Calculated properties

1. tetragonal ScAlSi (space group I4/mmm): DFT-r2SCAN phonon-limited resistivity at 300 K 19.8 μΩ cm
2. hexagonal AuRh3 (space group P-6m2): DFT-r2SCAN phonon-limited resistivity at 300 K 24.7 μΩ cm
3. tetragonal HfZrZn2 (space group P4/mmm): DFT-r2SCAN phonon-limited resistivity at 300 K 23.4 μΩ cm
4. trigonal TaZrC (space group P31m), keeping the TaNbC lattice: DFT-PBEsol phonon-limited resistivity at 300 K 64.1 μΩ cm
5. orthorhombic W2TaMo3 (space group Cmm2), keeping the Ti2TaMo3 lattice: DFT-PBEsol phonon-limited resistivity at 300 K 5.9 μΩ cm
6. MgScHf2N (space group P4/mmm): DFT-PBEsol phonon-limited resistivity at 300 K 22.3 μΩ cm
7. tetragonal ScHfZn4 (space group P4/mmm): DFT-r2SCAN phonon-limited resistivity at 300 K 17.7 μΩ cm
8. rhombohedral BaYTe2 (space group R-3m): DFT-r2SCAN phonon-limited resistivity at 300 K 29.5 μΩ cm
9. AuCu (space group I41/amd): DFT-PBEsol phonon-limited resistivity at 300 K 3.0 μΩ cm; vs experiment: AuCu (Fm-3m): resistivity = 14 μΩ cm (atomically disordered)
10. rhombohedral HfW2N3 (space group R32): DFT-PBEsol phonon-limited resistivity at 300 K 35.5 μΩ cm
11. tetragonal SrAuGe3 (space group I4mm): DFT-PBEsol phonon-limited resistivity at 300 K 23.4 μΩ cm
12. Zr2InC MAX phase (space group P63/mmc): DFT-PBEsol phonon-limited resistivity at 300 K 14.6 μΩ cm